Task: estimate the PBEsol result for AlB2-type TaB2 [P6/mmm] (at p = 9 GPa).
Answer: volume change -2.643 %

Q: What does PBEsol give for tetragonal PbTiO3 [P4mm] (at 5 GPa)?
A: The volume change is -5.992 %.

Task: estimate the PBEsol result for AlN (at p = 3 GPa).
Answer: volume change -1.435 %

Task: estimate the PBEsol result for ZnO (at p = 5 GPa).
Answer: volume change -3.131 %

Task: estimate the PBEsol result for wurtzite GaN [P63mc] (at 12 GPa).
Answer: volume change -5.395 %

Task: estimate the PBEsol result for tetragonal MgF2 (at p = 9 GPa).
Answer: volume change -7.237 %

Task: estimate the PBEsol result for CsNaS [P4/nmm] (at p = 1.5 GPa).
Answer: volume change -5.451 %

Task: estimate the PBEsol result for rutile-type SiO2 (at p = 8 GPa).
Answer: volume change -2.576 %

Q: What does PBEsol give for zircon-type LuPO4 (at p = 12 GPa)?
A: The volume change is -6.307 %.

Task: estimate the PBEsol result for B11 ZrAg [P4/nmm] (at p = 6 GPa).
Answer: volume change -4.360 %